Compound, Symmetry, Case, Method, Remark, Result
Ba4Sn3O10, I4/mmm, "F replacing O (F_O), atomic position 4e: 0, 0, 0.21", r2SCAN with HSE06 band edges, -, (+/0) donor level above the valence band 3.11 eV; (+/0) donor level below the conduction band 0.01 eV
(001) K4ThMo4O16 surface, I41/a, 2 O termination above 2 O and 4 O, r2SCAN, -, surface energy γ 0.4 J/m²
Li8Nb2O9, P-1, "F replacing O (F_O), Wyckoff site 2i, x = 0.02, y = 0.36, z = 0.86", r2SCAN with HSE06 band edges, further charges may be stable, emission FWHM at 300 K for hole capture in charge state 0 0.75 eV
C16H14N4O6, P21/c, -, r2SCAN+rVV10, -, minimum hydrogen–nitrogen bond distance d_min 1.02 Å; minimum carbon–hydrogen bond distance d_min 1.08 Å; minimum carbon–oxygen bond distance d_min 1.24 Å; minimum C–C interatomic distance 1.38 Å
(100) Ca3Ga4Ge2 surface, C2/m, half a plane of Ca termination above Ga, r2SCAN, -, electron work function 3.5 eV
Sr2BiScO6, P21/c, Bi on Sc's site, HSE06, further charges may be stable, (2+/0) transition level above the valence band 2.11 eV; (2+/0) transition level below the conduction band 1.60 eV
Ge(SO3)2, P21/c, "C replacing O (C_O), atomic position 4e: 0.28, 0.17, 0.97", r2SCAN with HSE06 band edges, -, "E_ZPL (electron capture, initial charge +1) 2.54 eV; relaxation energy for electron capture in charge state +1 1.08 eV; average phonon energy for electron capture in charge state +1 75 meV; classical barrier height E_b for radiationless electron capture at defect charge +1 0.49 eV; PL peak position for radiative electron capture by the +1 charge state 1.46 eV; emission linewidth at 300 K for electron capture by the +1 charge state 0.71 eV"
Sr3Te2S, I4/mmm, "N replacing Te (N_Te), at the chemical potential limit most favorable to the defect", r2SCAN+rVV10 with HSE06 band edges, -, formation energy for E_F in the middle of the band gap 1.67 eV